DFT results

r²SCAN+rVV10 gives La₆MnBi₂ (P-62m, no. 189) a site moments (Mn) of -4.10 μB. r²SCAN+rVV10 gives Tl₃USe₃ (P2₁/m, no. 11) a site moments (U) of 2.51 μB. r2SCAN meta-GGA predicts that KTl2NpF8 (I-4m2) has a site moments (Np) of 1.84 μB. r2SCAN meta-GGA predicts that Mn₆CoNi (P4/mmm, no. 123) has a site moments (Co) of 1.21 μB and a site moments (Ni) of 0.23 μB. r2SCAN meta-GGA predicts that Hf₆CoGa₂ (P-62m, no. 189) has a site moments (Co) of 0.08 μB. r²SCAN+U gives LiTl₂UCl₆ (P2₁/c, no. 14) a site moments (U) of 2.71 μB. r²SCAN+rVV10 predicts that LiPaI₄ (C2/m, no. 12) has a site moments (Pa) of 1.57 μB. r2SCAN meta-GGA gives Cs2AgF5 (P4/mmm) a site moments (Ag) of 0.43 μB. r²SCAN+rVV10 gives Tl₂PaI₄Br₂ (C2/m, no. 12) a site moments (Pa) of 0.97 μB. r2SCAN meta-GGA gives TlMn3Se5 (C2/m) a site moments (Tl) of 0.04 μB. r2SCAN meta-GGA gives KNpF₆ (Fm-3m, no. 225) a site moments (Np) of 1.77 μB. r2SCAN meta-GGA predicts that Zr₂CoRu (Fm-3m, no. 225) has a site moments (Zr) of -0.13 μB, a site moments (Co) of 1.52 μB and a site moments (Ru) of 0.21 μB. r²SCAN+rVV10 predicts that Ba₄NbAs₄ (P4₂/nmc, no. 137) has a site moments (Ba) of 0.05 μB and a site moments (Nb) of 0.21 μB. r2SCAN meta-GGA predicts that KSrNpO₄ (I4mm, no. 107) has a site moments (Np) of 1.72 μB. r2SCAN meta-GGA gives Ti4MnCo5 (P4/mmm) a site moments (Mn) of 3.55 μB. r²SCAN+rVV10 predicts that SrCaBi (P4/nmm) has a site moments (Sr) of 0.12 μB and a site moments (Ca) of 0.23 μB. r2SCAN meta-GGA predicts that EuAs₂O₆ (P-31m, no. 162) has a site moments (Eu) of 6.67 μB. r²SCAN+rVV10 predicts that CsCeS2 (P63/mmc) has a site moments (Ce) of 0.99 μB. r2SCAN meta-GGA gives Ag₂AsO₄ (Fddd, no. 70) a site moments (Ag) of 0.26 μB and a site moments (O) of 0.11 μB. r2SCAN meta-GGA predicts that Sc₅MgCo₄ (P4/mmm, no. 123) has a site moments (Mg) of 0.04 μB. r2SCAN meta-GGA gives InPaV₂O₈ (I-4, no. 82) a site moments (Pa) of 0.12 μB. r2SCAN meta-GGA predicts that Ca₂GdSbO₆ (Pc, no. 7) has a site moments (Gd) of 6.86 μB. r²SCAN+rVV10 predicts that Ba₈Rh₃O (R-3m, no. 166) has a site moments (Rh) of 0.03 μB. r²SCAN+U predicts that AgMgPuCl₆ (P-31c, no. 163) has a site moments (Pu) of 4.72 μB. r2SCAN meta-GGA gives Fe₅Co₂ (P-1, no. 2) a site moments (Co) of 2.01 μB. r2SCAN meta-GGA predicts that RbPdU₂S₄ (Cmcm, no. 63) has a site moments (Pd) of -0.11 μB and a site moments (U) of 2.28 μB. r2SCAN meta-GGA gives Ni2SeS (I-42d) a site moments (Ni) of 0.21 μB and a site moments (Se) of 0.04 μB. r2SCAN meta-GGA gives YCoNi₂ (R-3m, no. 166) a site moments (Ni) of 0.44 μB. r²SCAN+rVV10 predicts that CeAgBr₄ (P2/m, no. 10) has a site moments (Ce) of 0.99 μB. r²SCAN+U predicts that Cs2NaUOF5 (I4mm) has a site moments (U) of 1.51 μB and a site moments (O) of -0.07 μB. r2SCAN meta-GGA gives RaEuHfSnO₆ (F-43m, no. 216) a site moments (Eu) of 6.90 μB. r2SCAN meta-GGA gives Fe₂NiB (I-4, no. 82) a site moments (Ni) of 0.63 μB and a site moments (B) of -0.16 μB.